Calculated properties

We ran DFT (r2SCAN) on Si substituting for Al (site 1 of 3) in Ga3Al3P5Sb (P3m1) (1 in 9) and found that its lattice constant a is 3.931 Å, its lattice constant c is 19.38 Å, its mean distance from the doped site to its 4 nearest neighbours is 2.412 Å and its change in volume per atom is -0.492 %. We ran EAM (force field) on ordered Zr₀.₇₅Ti₀.₂₅Ni₂ (#71) (remark: doubtful: it relaxed to a cell whose proportions differ from the given one's by over 8%) and found that its shear modulus (Hill average) is 47.20 GPa, its Young's modulus (Hill average) is 126.9 GPa, its highest zone-centre vibration of the computed cell is 294.1 cm⁻¹, its energy of mixing from TiNi2 and ZrNi2 in the I4/mmm structure is -16.65 meV/atom, its Poisson's ratio (Hill average) is 0.344 and its longitudinal speed of sound in a polycrystal is 4.957 km/s.